zinc-blende Si0.5Ge0.5, Ta-on-Si substitution, an ordered alloy, charge -1, spin 1, about Td symmetry, nucleus: Ge with 3 Si at 2.39 Å and 1 Ta at 2.52 Å, 2.52 Å from the atom with the most spin, mean of 4 alike; DD-PBE0 on HSE06 geometries (remark: the isotropic part lacks core polarization); isotropic ⁷³Ge hyperfine coupling a 12.1 MHz; axial ⁷³Ge hyperfine coupling b (A∥ = a + 2b) 0.32 MHz
diamond-cubic germanium, substitutional Mn, at the measured lattice, charge -2, spin 5/2, about Td symmetry, nucleus: Ge with 4 Ge at 2.44 to 2.45 Å, 6.19 Å from the atom with the most spin, mean of 12 alike; DD-PBE0 on HSE06 geometries (remark: the isotropic part lacks core polarization); isotropic ⁷³Ge hyperfine coupling a -2.05 MHz; axial ⁷³Ge hyperfine coupling b (A∥ = a + 2b) -0.11 MHz
argutite (germania), Tc-on-Ge substitution, charge 0, spin 3/2, about D2h symmetry, nucleus: Ge with 6 O at 1.88 to 1.90 Å, 3.45 Å from the atom with the most spin, mean of 4 alike; DD-PBE0 on HSE06 geometries (remark: the isotropic part lacks core polarization); isotropic ⁷³Ge hyperfine coupling a -2.04 MHz; axial ⁷³Ge hyperfine coupling b (A∥ = a + 2b) -0.13 MHz